Simulation summary

When Zr2Ti2Ge3 (C2/m) is calculated with DFT (PBEsol), the formation energy is -0.4 eV per atom.
We ran WC on SrCaTi2N4 (P4mm) (remark: doubtful: it includes the strain energy of another functional's geometry) and found that its formation energy is -1.8 eV per atom.
We ran PBEsol+D3(BJ) on monoclinic Cu2CdIn2Se5 (Cm, No. 8) (remark: doubtful: it includes the strain energy of another functional's geometry) and found that its formation energy is -0.3 eV per atom.
We ran SevenNet-0 (machine-learned potential) on orthorhombic Ba3SnS4 (Pmm2, No. 25) and found that its formation energy is -1.7 eV per atom.
When trigonal KAcFeH6 (P3m1, No. 156) is calculated with DFT (PBEsol), the formation energy is -0.4 eV per atom.
We ran DFT (PBEsol) on Ba2SnGeO6 (P4/mmm) and found that its formation energy is -2.3 eV per atom.
When orthorhombic YLuSi2 (Amm2, No. 38) is calculated with PET-OMat-S (machine-learned potential), the formation energy is -0.8 eV per atom.
When W4Pd5Pt3 (C2) is calculated with PET-OMat-S (machine-learned potential), the formation energy is -0.2 eV per atom.
When trigonal TiIrCuAl5 (P3m1, No. 156) is calculated with rev-vdW-DF2 (remark: doubtful: it includes the strain energy of another functional's geometry), the formation energy is -0.4 eV per atom.
When monoclinic ordered Mg0.5Hg0.5Te (C2/c, No. 15) is calculated with DFT (r2SCAN), the formation energy is -0.6 eV per atom.
We ran PET-OMat-S (machine-learned potential) on Pd3Ir (P63/mmc) and found that its formation energy is 0.2 eV per atom.
We ran hybrid DFT (HSE06) on tetragonal YRhC (P4_2/mmc, No. 131) and found that its formation energy is -0.6 eV per atom.